Computed values

## In₂S₃ (space group I4₁/amd, No. 141), T = 600 K
r²SCAN results
third- to second-order force ratio F3/F2 in percent at classical thermal displacements: 27
percentage contribution of four-phonon processes to the scattering of heat-carrying phonons: 14
coherence contribution to lattice thermal conductivity in percent: 25

## Ca₂MgBiSb (space group Cmc2₁, No. 36), T = 300 K
r2SCAN+rVV10 results
third- to second-order force ratio F3/F2 in percent at classical thermal displacements: 18
percentage contribution of four-phonon processes to the scattering of heat-carrying phonons: 18
coherence contribution to lattice thermal conductivity in percent: 9

## double perovskite Sr₂YBiO₆, T = 300 K
r²SCAN results
third- to second-order force ratio F3/F2 in percent at classical thermal displacements: 16
percentage contribution of four-phonon processes to the scattering of heat-carrying phonons: 11
coherence contribution to lattice thermal conductivity in percent: 11

## KHg₂O₂I (space group P6₂22, No. 180), T = 300 K
r2SCAN+rVV10 results
third- to second-order force ratio F3/F2 in percent at classical thermal displacements: 20
percentage contribution of four-phonon processes to the scattering of heat-carrying phonons: 24
coherence contribution to lattice thermal conductivity in percent: 25

## SrRh₂(P₂O₇)₂ (space group P1̄, No. 2), T = 300 K
r²SCAN results
third- to second-order force ratio F3/F2 in percent at classical thermal displacements: 13
percentage contribution of four-phonon processes to the scattering of heat-carrying phonons: 18
coherence contribution to lattice thermal conductivity in percent: 12

## Fr₂CaH₄ (space group I4/mmm, No. 139), T = 300 K
r²SCAN results
third- to second-order force ratio F3/F2 in percent at classical thermal displacements: 25
percentage contribution of four-phonon processes to the scattering of heat-carrying phonons: 12
coherence contribution to lattice thermal conductivity in percent: 6

## LiCrSnS₄ (space group Imma, No. 74), T = 300 K
r²SCAN results
third- to second-order force ratio F3/F2 in percent at classical thermal displacements: 17
percentage contribution of four-phonon processes to the scattering of heat-carrying phonons: 5
coherence contribution to lattice thermal conductivity in percent: 2

## ilmenite NaSbO3 (space group R-3), at 300 K
r²SCAN results
third- to second-order force ratio F3/F2 in percent at classical thermal displacements: 14
percentage contribution of four-phonon processes to the scattering of heat-carrying phonons: 7
coherence contribution to lattice thermal conductivity in percent: 2

## MnAl₂TiO₆ (space group R3, No. 146), T = 600 K
r2SCAN+U results
third- to second-order force ratio F3/F2 in percent at classical thermal displacements: 18
percentage contribution of four-phonon processes to the scattering of heat-carrying phonons: 8
coherence contribution to lattice thermal conductivity in percent: 18

## CdInSbS (space group R3m, No. 160), T = 300 K
r2SCAN+rVV10 results
third- to second-order force ratio F3/F2 in percent at classical thermal displacements: 20
percentage contribution of four-phonon processes to the scattering of heat-carrying phonons: 27
coherence contribution to lattice thermal conductivity in percent: 1

## YCu₂O₄ (space group C2/c, No. 15), T = 600 K
r²SCAN results
third- to second-order force ratio F3/F2 in percent at classical thermal displacements: 23
percentage contribution of four-phonon processes to the scattering of heat-carrying phonons: 6
coherence contribution to lattice thermal conductivity in percent: 7

## carlfriesite (CaTe₃O₈), T = 300 K
r²SCAN results
third- to second-order force ratio F3/F2 in percent at classical thermal displacements: 13
percentage contribution of four-phonon processes to the scattering of heat-carrying phonons: 5
coherence contribution to lattice thermal conductivity in percent: 10

## HfTaMoO₆ (space group P3̄1c, No. 163), T = 300 K
r2SCAN+U results
third- to second-order force ratio F3/F2 in percent at classical thermal displacements: 14
percentage contribution of four-phonon processes to the scattering of heat-carrying phonons: 6
coherence contribution to lattice thermal conductivity in percent: 4

## Ca3PtO6 (space group R-3), at 300 K
r²SCAN results
third- to second-order force ratio F3/F2 in percent at classical thermal displacements: 15
percentage contribution of four-phonon processes to the scattering of heat-carrying phonons: 3
coherence contribution to lattice thermal conductivity in percent: 5

## NaNdO₂ (space group I4₁/amd, No. 141), T = 300 K
r²SCAN results
third- to second-order force ratio F3/F2 in percent at classical thermal displacements: 17
percentage contribution of four-phonon processes to the scattering of heat-carrying phonons: 21
coherence contribution to lattice thermal conductivity in percent: 6

## MnRhSe₂ (space group Pmm2, No. 25), T = 300 K
r2SCAN+rVV10 results
third- to second-order force ratio F3/F2 in percent at classical thermal displacements: 25
percentage contribution of four-phonon processes to the scattering of heat-carrying phonons: 11
coherence contribution to lattice thermal conductivity in percent: 3